H transfer from adsorbed CH3OH to adsorbed acac, giving Hacac* + CH3O*, on Co(0001), Hacac: acetylacetone (enol), acac: acetylacetonate; rev-vdW-DF2; r(O···H) of the scissile bond in the transition structure: 1.37 angstrom; dTS(O-H), forming bond: 1.09 angstrom; absolute value of the transition-state imaginary frequency, frozen slab: 105 cm^-1; net Bader charge of the adsorbate at the transition state: -1.25 e; zero-point energy correction to the forward activation energy: -0.07 eV
HCOOH* dissociation to HCOO* + H* on CO/Rh(111) with 6.0 CO species/nm², slab cell with a surface area of 1.01 nm²; rev-vdW-DF2; r(O···H) of the scissile bond in the transition structure: 1.38 angstrom; absolute value of the transition-state imaginary frequency, frozen slab: 809 cm^-1; net Bader charge of the adsorbate at the transition state: -0.20 e; zero-point energy correction to the forward activation energy: -0.22 eV